First-principles data

Within MS-B86bl, TlK4CuO2S (P4/mmm) is found to have an energy of formation of -0.8 eV/atom.
Within HSE, CdSbP (C2) is found to have a shortest distance from Cd to its first shell of neighbours of 2.656 Å and a longest distance from Cd to its first shell of neighbours of 2.947 Å.
Within r2SCAN0, K2NaAgO2 (P-4m2) (remark: doubtful: it includes the strain energy of another functional's geometry) is found to have an energy of mixing from KNaO and KAgO in the P4/nmm structure of -0.227 meV/atom.
CdGe2Cl6 (C2/m) was studied in r2SCAN+rVV10, where its energy of formation equals -1.1 eV/atom.
Within HSEsol, ZnCd4Se5 (I-4) is found to have a theoretical band gap of 1.5 eV.
B19 TiPd (Pmma) (+1.2% biaxial strain in the (100) plane) was studied in r²SCAN, where its lowest optical phonon at the zone centre (negative if imaginary) equals 75.32 cm⁻¹.
Within HSE, LuZr3 (P-6m2) is found to have a volume of 25 Å³/atom.
Within rVV10, Zn2Al2Se3Te2 (P-3m1) (remark: doubtful: two programs disagree under rVV10) is found to have a hole mass (harmonic mean over directions) of 0.630 m_e.
K2Ag2ThS4 (C2/m) was studied in r²SCAN, where its lattice constant a equals 15.10 Å, its lattice constant b equals 4.173 Å, its lattice constant c equals 7.724 Å, its density equals 4.778 g/cm³, its mean distance to the nearest neighbour equals 2.751 Å and its β of the conventional cell equals 110.9 °.
Ga2AlB3N2P4 (Cm) was studied in SCAN+rVV10, where its theoretical smallest direct gap equals 0.379 eV.
Within GGA-PBEsol, Li2KInCl6 (R-3) is found to have an elastic Debye temperature of 212.2 K.
Cs2H4AsP (Imm2) was studied in r2SCAN+D3(BJ), where its hole mass (harmonic mean over directions) equals 0.632 m_e, its highest zone-centre vibration of the computed cell equals 2300 cm⁻¹ and its energy of mixing from CsH2As and CsH2P in the Amm2 structure equals 0.962 meV/atom.
Within rVV10, HfWSe2Te2 (P3m1) (in the unit cell of VWSe2Te2) is found to have a density of states within about 0.2 eV of the Fermi level of 0.438 states/eV per atom.
Within r²SCAN, Ga4AlN2Sb3 (R3m) (remark: without LO-TO splitting) is found to have a top optical phonon of 706 cm-1.
ScCu4Ga (F-43m) was studied in PET-OMAD-S (machine-learned potential), where its lowest optical phonon at the zone centre (negative if imaginary) equals 70.86 cm⁻¹.
Within r2SCAN+D3(BJ), t-selenium (shear strain of +2.25% between the [0001] and [1-100] directions) is found to have a lowest optical phonon at the zone centre (negative if imaginary) of 106.9 cm⁻¹.
Within HSE, Mg2HgS3 (Cc) is found to have a density of 4.037 g/cm³, a mean distance to the nearest neighbour of 2.467 Å, a lattice constant a of 7.029 Å, a lattice constant b of 12.17 Å, a lattice constant c of 7.051 Å and a β of the conventional cell of 109.6 °.
Within r²SCAN, GeCu (P6_3/mmc) is found to have a phonon-limited resistivity at 300 K of 10 μΩ cm.
Within PET-OMat-S (machine-learned potential), NbSi4GeC4 (Cm) is found to have a shear modulus (Hill average) of 79.41 GPa, a Young's modulus (Hill average) of 204.3 GPa, a Poisson's ratio (Hill average) of 0.286, a longitudinal speed of sound in a polycrystal of 7.944 km/s, a transverse speed of sound in a polycrystal of 4.348 km/s and an elastic Debye temperature of 615.7 K.
Hf3ZrSn2C2 (P3m1) was studied in r²SCAN, where its phonon-limited resistivity at 300 K equals 17 μΩ cm.
ZrSn2Se6 (C2/m) was studied in HSE06+D3(BJ) (remark: doubtful: it includes the strain energy of another functional's geometry), where its energy of formation equals -0.8 eV/atom.
Within r²SCAN, Hf3SiC (Cmcm) (remark: without LO-TO splitting) is found to have a top optical phonon of 633 cm-1.
KAlSnO4 (I-4) was studied in LDA (remark: doubtful: it relaxed to a cell whose proportions differ from the given one's by over 8%), where its mean electron mass equals 0.49 m_e.
Within GGA-PBEsol, Ba2InPO6 (Fm-3m) is found to have a shear modulus (Hill average) of 96.19 GPa, a Young's modulus (Hill average) of 241.0 GPa, an elastic constant C11 of 265.0 GPa, an elastic constant C12 of 110.9 GPa and an elastic constant C44 of 111.6 GPa.